First-principles data

beryllium zinc sulfide BeZn6S7 (R3m)
functional: r²SCAN
density: 3.942 g/cm3
mean distance to the closest neighbouring atom: 2.281 Å
unit cell dimension a: 3.760 Å
lattice constant c: 64.58 Å
mean bond length between the Be site and its 4 nearest neighbours: 2.215 Å

wurtzite cadmium selenide, +1.2% uniaxial strain along [1-100]
functional: DD-r2SCANH
theoretical bandgap energy: 1.9 eV
observed: unstrained CdSe (P63mc): band gap 1.74 eV (300 K)

tungsten aluminum oxide WAlO4 (C2/m), +3% biaxial strain in the (100) plane, other dimensions held
functional: GLLB-SC
remark: doubtful
conduction-band effective mass: 3.13 m0

thallium niobium fluoride TlNbF8 (Amm2)
functional: LDA
remark: doubtful: it relaxed to a cell whose proportions differ from the given one's by over 8%
average volume per atom: 13 Å3/atom

intermetallic La4RhLi3 (Pmm2), on the lattice of La4RhCu3
functional: HSEsol
DOS near E_F (about ±0.2 eV): 0.651 states/eV per atom

yttrium scandium aluminum oxide Y2ScAlO6 (R-3), +1.6% uniaxial strain along [0001], other dimensions held
functional: SevenNet-l3i5 (machine-learned potential)
E_strained − E_unstrained: 2.044 meV/atom
uniaxial normal stress (compression negative): 3.459 GPa

LiOsCl6 (R-3)
functional: r²SCAN
remark: doubtful
m_h* (harmonic average over directions): 2.010 m0

intermetallic RuZn7 (Fm-3m), -2% uniaxial strain along [001]
functional: PBEsol
average volume per atom: 14 Å3/atom